Computed values

With r²SCAN, we obtain for Dy2O2(CN2) in P-3m1 an ω_max of 2230 cm^-1, an ωLO,max at Γ of 2230 cm^-1, an arithmetic mean of the phonon frequencies of 453 cm^-1, a Debye temp. (from avg. phonon frequency) of 869 K, a width of the widest forbidden frequency range between phonon bands of 718 cm^-1 and a zero-point energy of 84.3 meV/atom.

Experiment gives AgGaSe2 (chalcopyrite, I-42d) a Debye temperature of 156 K. With r2SCAN+rVV10, we obtain for tetragonal AGSe (AgGaSe₂) in P4̄m2 an ω_max of 285 cm^-1, an ωLO,max at Γ of 285 cm^-1, an arithmetic mean of the phonon frequencies of 139 cm^-1, a Debye temp. (from avg. phonon frequency) of 266 K, a width of the widest forbidden frequency range between phonon bands of 19 cm^-1 and a zero-point energy of 25.8 meV/atom.